Computed values

Calculations on AlHI/NiAl(110) with mixed Al/Ni termination with RPBE//rev-vdW-DF2 (remark: the same calculation in rev-vdW-DF2 missed its lab check) yield a formation energy relative to Al(s) and HI(g) of -1.67 eV.
With r2SCAN, we obtain for a single N-for-O substitution in an amorphous InGaZnO4 model obtained by cooling at 270 K ps⁻¹ (oxygen position formerly bound to gallium (1.82 Å) and indium (2.13, 2.18 Å), electron chemical potential at the CBM, atomic references ½N2 and ½O2) (remark: a learned potential made the glass; not checked against measurements, and a related check on crystals missed; one site in one model) a defect formation energy E^f[X^q] for q = +1 of 5.32 eV and a defect formation energy E^f[X^q] for q = -1 of 4.26 eV.
With optB88-vdW//rev-vdW-DF2, we obtain for SiClCH2CHCH2/NiSi(111) with mixed Ni/Si termination (remark: the same calculation in rev-vdW-DF2 missed its lab check; the surface itself rearranges) a formation energy with CH4(g), SiH4(g), HCl(g) and H2(g) as reference species of 0.06 eV.
Calculations on interstitial C near the interface of SiO2 on the polar faces of 4H-SiC (0.7 Å into the 4H-SiC from interface 2, the C face, (000-1), of 4H-SiC against SiO2, bonded to 1 C + 3 Si at charge +2, bonded to 1 C + 1 H + 2 Si at charge -2, Fermi level at the VBM of 4H-SiC, against graphite) with r2SCAN (remark: one site in one model; the defect moves or rebonds away from this site; its depth differs with its charge; not checked against measurements) yield an E^f (q = -1) of 6.09 eV and an E^f (q = -2) of 9.38 eV.
Calculations on the Al adatom on fcc Al(111) (ideal cut) with r2SCAN (remark: not checked against measurements) yield an E_form vs. bulk of 0.97 eV.
With rev-vdW-DF2, we obtain for the rhodium adatom on Rh(111) with preadsorbed nitrogen at an areal density of 6.0 N atoms/nm² (periodic surface cell of 1.01 square nanometres) (remark: this method missed its lab check on clean surfaces; the layer has a lower arrangement that the search missed) an E_f vs. bulk Rh of 1.07 eV and a shift in adsorption energy vs. the clean surface (positive if weaker) of -0.47 eV.
With r2SCAN, we obtain for the Mo adatom on bcc Mo(321) (ideal cut) (remark: not checked against measurements) an E_form vs. bulk of 0.63 eV.
With r2SCAN, we obtain for interstitial oxygen in amorphous indium zinc oxide (In:Zn = 5:1) (site hosting a peroxo group at defect charge 0, each O bound to two In (2.11, 2.17 Å for one and 2.12, 2.16 Å for the other), Fermi level at the bottom of the conduction band, with respect to 1/2 O2) (remark: a learned potential made the glass; not checked against measurements, and a related check on crystals missed; a single hole may be bound too weakly; one site in one model; includes a lasting rearrangement of the glass; a lower form of another sort isn't counted) a defect formation energy E^f[X^q] for q = -1 of 0.88 eV.
With RPBE//rev-vdW-DF2, we obtain for CHCN on W(110) (remark: the same calculation in rev-vdW-DF2 missed its lab check) an E_form (ref. CH4(g), NH3(g), H2(g)) of 2.49 eV.
Calculations on V_O defect in the interface region of a-Hf0.5Zr0.5O2 on a-SiO2 (layer: amorphous Hf0.5Zr0.5O2, distance from interface 1: 0.3 Å, bonded atoms: 1 Si + 1 Zr, Fermi level: VBM of a-Hf0.5Zr0.5O2, reference: O2 molecules) with HISS (remark: one site in one model; not checked against measurements) yield an E^f (q = +1) of 2.78 eV and an E^f (q = 0) of 5.80 eV.
Calculations on one added water molecule (whole or as two hydroxyls) in amorphous In-Zn oxide (In:Zn = 1:1) (at a site beside a void where it rests at charge 0 as two hydroxyls, with O bonded to Zn at 1.99 Å, Zn at 2.12 Å, Zn at 2.47 Å, and O bonded to Zn at 2.02 Å, In at 2.22 Å, Zn at 2.36 Å, Fermi level at the conduction band minimum, against water vapour) with HSE06 (remark: a learned potential made the glass; not checked against measurements, and a related check on crystals missed; without dispersion; one site in one model) yield a defect formation energy E^f[X^q] for q = 0 of -0.58 eV.
Calculations on interstitial H near the interface of h-BN on monolayer MoS2 (0.5 Å into the h-BN from interface 1, bonded to 1 N at charge +1, bonded to 1 S at charge -1, Fermi level at the VBM of monolayer MoS2, against H2 molecules) with HISS (remark: one site in one model; not converged with the cell's size; not checked against measurements) yield an E^f (q = +1) of -0.82 eV.
With optB88-vdW//rev-vdW-DF2, we obtain for cyclo[CH(SiI2)CHCHCHCH]/IrSi(011), Si-terminated (axes b < a < c) (remark: the same calculation in rev-vdW-DF2 missed its lab check; some starts fell apart, so it may be short-lived) a formation energy with HI(g), SiH4(g), CH4(g) and H2(g) as reference species of 1.26 eV.
With rev-vdW-DF2, we obtain for C adatom on Al/Sc-terminated Al3Sc(111) (remark: this method missed its lab check; an adsorbed atom has sunk below the surface) an energy of formation from CH4(g) and H2(g) of 1.32 eV.
Calculations on Mo((CH3)3CN) adsorbed on Si-terminated Mo5Si3(110) with optB88-vdW//rev-vdW-DF2 (remark: the same calculation in rev-vdW-DF2 missed its lab check) yield a ΔE_form (ref. Mo(s), CH4(g), NH3(g), H2(g)) of 2.55 eV.
Calculations on nitrogen incorporated in place of oxygen in an amorphous Ga-Zn-O network (Ga-to-Zn ratio of 1 to 2) (oxygen position formerly bound to gallium (1.82 Å) and zinc (1.92, 1.99 Å), electron chemical potential at the CBM, atomic references ½N2 and ½O2) with HSE06 (remark: a learned potential made the glass; not checked against measurements, and a related check on crystals missed; one site in one model) yield a defect formation energy E^f[X^q] for q = +1 of 6.33 eV and a defect formation energy E^f[X^q] for q = -1 of 3.63 eV.
With HSE06, we obtain for an O vacancy near the interface of amorphous HfO2 on amorphous InGa3Zn2O8 (5.5 Å into the amorphous HfO2 from interface 2, at a site bonded to 4 Hf, Fermi level at the VBM of amorphous InGa3Zn2O8, against O2 molecules) (remark: one site in one model; a nearby site is lower; a lower state of another sort isn't counted; a lower structure may be missing; not checked against measurements) an E^f (q = +2) of -0.65 eV.
Calculations on cyclo[CCH(O)CH2CH2CCHCH2CH]* on Ir(111) with RPBE//rev-vdW-DF2 (remark: the same calculation in rev-vdW-DF2 missed its lab check) yield an E_form (ref. H2O(g), CH4(g), H2(g)) of 10.14 eV.
With optB88-vdW//rev-vdW-DF2, we obtain for Ru(CH2CHCHCH) adsorbed on Ru(0001) (remark: the same calculation in rev-vdW-DF2 missed its lab check) a formation energy referenced to solid Ru and gas-phase CH4 and H2 of 4.17 eV.
Calculations on CH2C(N)CH2O on Cu(111) with RPBE//rev-vdW-DF2 (remark: the same calculation in rev-vdW-DF2 missed its lab check) yield a formation energy with CH4(g), NH3(g), H2O(g) and H2(g) as reference species of 6.73 eV.
Calculations on Ni(CH3N(CH3)CH2C(CH3)O)(dmap) adsorbed on Si-terminated NiSi2(111) (dmap: 1-dimethylamino-2-propoxide) with RPBE//rev-vdW-DF2 (remark: the same calculation in rev-vdW-DF2 missed its lab check) yield a formation energy relative to Ni(s), CH4(g), H2O(g), NH3(g) and H2(g) of 11.86 eV.
Calculations on a defect of charge +2 consisting of holes self-trapped as a peroxide in an amorphous oxide of indium, gallium and zinc in the atomic ratio 1:4:1 (within a few angstroms of one oxygen site at the valence band top, originally bonded to gallium at 1.82 and 1.91 Å and indium at 2.10 Å, Fermi level at the conduction band bottom, relative to the film without the defect) with r2SCAN (remark: a learned potential made the glass; not checked against measurements, and a related check on crystals missed; one site in one model; includes a lasting rearrangement of the glass) yield a defect formation energy E^f[X^q] for q = +2 of 3.49 eV.
With rev-vdW-DF2, we obtain for SiH3SiH adsorbed on the (111) facet of CoSi2 with Si as the terminating layer (remark: this method missed its lab check) an energy of formation from SiH4(g) and H2(g) of -0.91 eV.
With RPBE//rev-vdW-DF2, we obtain for Mo(N(CH3)2)2 adsorbed on the Si-terminated Mo3Si(110) surface (remark: the same calculation in rev-vdW-DF2 missed its lab check) a ΔE_form (ref. Mo(s), CH4(g), NH3(g), H2(g)) of 4.60 eV.
Calculations on one added water molecule (whole or as two hydroxyls) in amorphous In-Ga oxide (In:Ga = 3:1) (at a site beside a void where it rests at charge 0 as two hydroxyls, with O bonded to Ga at 1.95 Å, In at 2.14 Å, In at 2.30 Å, and O bonded to Ga at 1.88 Å, In at 2.24 Å, Fermi level at the conduction band minimum, against water vapour) with HSE06 (relaxed in HSE06) (remark: a learned potential made the glass; not checked against measurements, and a related check on crystals missed; without dispersion; one site in one model; includes a lasting rearrangement of the glass) yield a defect formation energy E^f[X^q] for q = 0 of -0.89 eV.
With RPBE//rev-vdW-DF2, we obtain for H adatom on the Al-terminated (100) surface of RuAl (remark: the same calculation in rev-vdW-DF2 missed its lab check) a reaction energy of formation from gaseous H2 of -0.16 eV.
With r²SCAN+rVV10//rev-vdW-DF2, we obtain for CoH(PF3)2 on Co(0001) (remark: the same calculation in rev-vdW-DF2 missed its lab check; some starts fell apart, so it may be short-lived) a ΔE_form (ref. Co(s), HF(g), PH3(g), H2(g)) of -5.20 eV.
With HSE06, we obtain for a V_O+2H complex in a-InZnO (In:Zn = 1:5) (mean over sites, EF = Ec, versus ½O2 and ½H2) (remark: a learned potential made the glass; not checked against measurements) a defect formation energy E^f[X^q] for q = +2 of 2.22 eV and a defect formation energy E^f[X^q] for q = 0 of 3.30 eV.
Calculations on SiC on Ru/Si-terminated RuSi(110) (CsCl prototype) with optB88-vdW//rev-vdW-DF2 (remark: the same calculation in rev-vdW-DF2 missed its lab check) yield an E_form (ref. CH4(g), SiH4(g), H2(g)) of 1.94 eV.
With optB88-vdW//rev-vdW-DF2, we obtain for SiICH3 adsorbed on Si-terminated tetragonal MoSi2(112) (remark: the same calculation in rev-vdW-DF2 missed its lab check) a formation energy with CH4(g), SiH4(g), HI(g) and H2(g) as reference species of -1.43 eV.
Calculations on SiHI adsorbed on the (10-12) facet of TaSi2 with Si as the terminating layer with r²SCAN+rVV10//rev-vdW-DF2 (remark: the same calculation in rev-vdW-DF2 missed its lab check) yield an E_form (ref. SiH4(g), HI(g), H2(g)) of -1.80 eV.
Calculations on CoH(PF2) adsorbed on Al/Co-terminated CoAl(110) with optB88-vdW//rev-vdW-DF2 (remark: the same calculation in rev-vdW-DF2 missed its lab check; some starts fell apart, so it may be short-lived) yield a ΔE_form (ref. Co(s), HF(g), PH3(g), H2(g)) of -2.06 eV.